First-principles data

monoclinic zirconia, vanadium at the Zr position, in the q = +1 charge state / r2SCAN (remark: such values missed their lab check, which had only other elements) / initial-state Zr 3d core-level binding energy shift relative to the pristine crystal for an atom 3.2 Å from the defect center 0.20 eV / initial-state Zr 3d core-level binding energy shift relative to the pristine crystal for an atom 3.4 Å from the defect center 0.22 eV / Zr 3d binding energy shift from the defect-free crystal in the initial-state approximation, for one atom 3.5 Å from the defect centre (lower value of 2 site types at this distance) 0.07 eV / Zr 3d BE(defective) − BE(pristine), initial state only, single atom, higher-valued of 2 kinds of site at 3.5 Å from the defect centre 0.15 eV / ΔE_B(Zr 3d) relative to the perfect crystal (initial state, mean of 2 atoms 3.6 Å from the defect centre) 0.07 eV / initial-state Zr 3d core-level binding energy shift relative to the pristine crystal for an atom 3.8 Å from the defect center 0.37 eV
ordered Hf₀.₅Zr₀.₅O₂ [Pc, No. 7], Hᵢ–F_O pair, polar orthorhombic polymorph, (001) planes occupied alternately by hafnium and zirconium, defect of net charge -2 at the oxygen position 2.04 to 2.16 Å from 2 Zr and 2.13 Å from 1 Hf / r2SCAN (remark: such values missed their lab check, which had only other elements) / initial-state Zr 3d core-level binding energy shift relative to the pristine crystal for an atom 1.8 Å from the defect center -1.17 eV / initial-state Zr 3d core-level binding energy shift relative to the pristine crystal for an atom 2.6 Å from the defect center -0.06 eV / initial-state Hf 4f core-level binding energy shift relative to the pristine crystal for an atom 2.7 Å from the defect center 0.06 eV / initial-state Hf 4f core-level binding energy shift relative to the pristine crystal for an atom 2.8 Å from the defect center -0.14 eV / initial-state Zr 3d core-level binding energy shift relative to the pristine crystal for an atom 2.9 Å from the defect center -0.77 eV / initial-state Hf 4f core-level binding energy shift relative to the pristine crystal for an atom 4.1 Å from the defect center -0.90 eV